Calculated properties

With r2SCAN, we obtain for the (110) face of G-phase Ti₆Ni₁₆Si₇ a ΔE_F* (r2SCAN) of -2.247 eV.
With r2SCAN+rVV10, we obtain for the (210) face of ordered Mg₀.₂₅Zn₀.₇₅O in Pmn2₁ an E_vac − E_VBM (semilocal DFT) of 6.12 eV and a semilocal electron affinity χ = E_vac − EC of 4.21 eV.